Simulation summary

Calculations on an O atom (neighbours Ga at 1.82 Å (which has 4 O), In at 2.11 Å (6 O), In at 2.30 Å (5 O); 3.31 Å from the defect) at an O vacancy holding one H (charge +1; as H on metal; the missing O was bonded to 4 In; nearest metals In at 2.0 Å, In at 2.0 Å, In at 2.3 Å, In at 3.6 Å and In at 3.6 Å) in amorphous In-Ga-Zn oxide (In:Ga:Zn = 5:1:3) with HSE06 ΔSCF on r2SCAN geometries (remark: not checked against measurements; a learned potential made the glass; without the cell's charged background, about 0.2 eV higher per unit of positive charge) yield a core-electron binding energy shift ΔCEBE of O 1s from the O mean in the defect-free film of -0.44 eV.
With LAK on r2SCAN geometries, we obtain for a Ga atom (bonded to 4 O; 2.85 Å from the defect) at an O vacancy holding one H (charge +1; as H on metal; the missing O was bonded to 3 Ga; nearest metals Ga at 1.8 Å, Ga at 2.1 Å, Ga at 2.9 Å, Ga at 3.1 Å and Ga at 3.7 Å) in amorphous Ga-Zn oxide (Ga:Zn = 5:1) (remark: such values missed their lab check; a learned potential made the glass; includes a lasting rearrangement of the glass) a ⁷¹Ga quadrupole coupling constant (C_Q) of -28.8 MHz.
Calculations on the reaction of H2O2 with Si(OH)3(OGeF3) in water to give GeF3(OOH) and Si(OH)4 (in pure water, 1 M undissociated molecules, continuum solvation only) with ωB97M-V/C-PCM//B3LYP-D4 (remark: checked against only a few measurements) yield a free-energy change ΔG from reactants to products at 25 °C of 29.0 kJ/mol.
With B3LYP-D4/C-PCM with no outer waters, we obtain for the neutral complex [Fe(CH2N5)(OH)(H2O)4] in water (octahedral, quintet, ligand bound by 1 ring N; ligand, in any protonation state: 5-aminotetrazolate) a Fe–N_ring bond distance of 2.138 angstrom, a Fe–OH bond length of 1.937 angstrom, a r_min(Fe–O_water) of 2.254 angstrom and a maximum Fe–O(water) bond length of 2.327 angstrom.
With optB88-vdW//rev-vdW-DF2, we obtain for the elementary step N2H4* → NH2NH* + H* on the Ru(10-15) surface precovered by 2.4 Me-amd nm⁻² (1.69 nm² cell, Me-amd: N,N'-dimethylacetamidinate) (remark: the same calculation in rev-vdW-DF2 missed its lab check on clean surfaces' barriers; the barrier may be too high, as the path starts above the reactants' lowest state; any barrier to entering the layer is left out) an E_TS relative to the gas-phase reactant of -0.56 eV.
With transition-state theory on r2SCAN+rVV10, we obtain for one adsorbed chromium atom at a step with a triangular microfacet (B type) on the (111) surface of iridium (remark: this method missed its lab check on barriers; the search for paths was incomplete; a saddle lies slightly off the traced path; the prefactor is assumed, and may be tenfold off) a frequency per pathway of exchange descent at the step edge at 25 °C of 0.00034 s⁻¹, a frequency per pathway of exchange descent at the step edge at 100 °C of 0.52 s⁻¹, a frequency per pathway of exchange descent at the step edge at 250 °C of 2200 s⁻¹ and a frequency per pathway of exchange descent at the step edge at 400 °C of 230000 s⁻¹.
With r2SCAN, we obtain for NaCl (table salt) in Fm-3m (tensile loading in the [111] direction, uniaxial stress state) (remark: past the first instability in r2SCAN) a transverse strain ε_⊥ orthogonal to [1-10] and the load under an applied tensile strain of 22.5% of -3.4 %, a transverse strain ε_⊥ orthogonal to [1-10] and the load under an applied tensile strain of 25% of -3.5 %, a transverse strain ε_⊥ orthogonal to [1-10] and the load under an applied tensile strain of 27.5% of -3.4 %, a transverse strain ε_⊥ orthogonal to [1-10] and the load under an applied tensile strain of 30% of -3.3 %, a transverse strain ε_⊥ orthogonal to [1-10] and the load under an applied tensile strain of 32.5% of -3.1 % and a transverse strain ε_⊥ orthogonal to [1-10] and the load under an applied tensile strain of 35% of -2.9 %.
Calculations on a Si dangling bond (backed by three Si) near the interface of SiO2 on Si(001) (model 3) (0.8 Å into the Si from interface 2, total charge 0, reaction: Si• + HCl → Si-Cl + H) with HSE06 (remark: one path at one site in one model; the start was held apart, and is no minimum; the released atom ends up bonded, not free; may include a change elsewhere in the stack; not checked against measurements) yield an E_IS relative to neutral DB + HCl(g) of 1.03 eV.